Calculated properties

Formula  Symmetry  Functional  Result
Fe2Co5Pd3  P3m1  LDA  density of states within about 0.2 eV of the Fermi level 1.361 states/eV per atom; spin polarisation near the Fermi level -35.80 %; largest spin moment on one atom 2.311 μB
PtSeTe  P3m1  r2SCAN+rVV10  density of states within about 0.2 eV of the Fermi level 0.287 states/eV per atom; mean Fermi velocity 4.996 10⁵ m/s